## GeV4Se8 (I-4m2), (1 1 0)-oriented surface, terminated by 2 Se over 2 Se and 2 V
DFT-r2SCAN results
outward shift δz of outer Se atoms with respect to mid-slab: 0.06 angstrom

## SrPtSi (P213), (110) surface, ending in Sr over SrPtSi
DFT-r2SCAN results
direction-averaged surface stress (tensile positive): 0.2 N/m